[r2SCAN meta-GGA] orthorhombic ZrPd (space group Pmma, no. 51): average Bader volume per Zr atom = 14.8 Å3, average Bader volume per Pd atom = 21.8 Å3
[r2SCAN meta-GGA] cubic ScVRu2 (space group Fm-3m, no. 225): average Bader volume per Sc atom = 9.1 Å3, average Bader volume per V atom = 10.3 Å3, average Bader volume per Ru atom = 19.5 Å3
[r2SCAN+rVV10] orthorhombic K2TlBi (space group Pbcm, no. 57): average Bader volume per K atom = 24.5 Å3, average Bader volume per Tl atom = 42.3 Å3, average Bader volume per Bi atom = 58.8 Å3
[r2SCAN+U] monoclinic CaCu(SeO3)2 (space group C2/c, no. 15): average Bader volume per Ca atom = 12.2 Å3, average Bader volume per Cu atom = 10.9 Å3, average Bader volume per Se atom = 14.5 Å3, average Bader volume per O atom = 14.9 Å3
[r2SCAN+rVV10] PdAu2F6 (space group P-1): average Bader volume per Pd atom = 16.3 Å3, average Bader volume per Au atom = 18.2 Å3, average Bader volume per F atom = 12.2 Å3
[r2SCAN meta-GGA] monoclinic MnAs4 (space group C2/m, no. 12): average Bader volume per Mn atom = 12.5 Å3, average Bader volume per As atom = 23.8 Å3
[r2SCAN meta-GGA] monoclinic Fr4AmO5 (space group C2, no. 5): average Bader volume per Fr atom = 38.8 Å3, average Bader volume per Am atom = 16.9 Å3, average Bader volume per O atom = 17.4 Å3
[r2SCAN meta-GGA] orthorhombic Ag2TaNbO6 (space group P21212, no. 18): average Bader volume per Ag atom = 16.5 Å3, average Bader volume per Ta atom = 9.0 Å3, average Bader volume per Nb atom = 8.9 Å3, average Bader volume per O atom = 11.8 Å3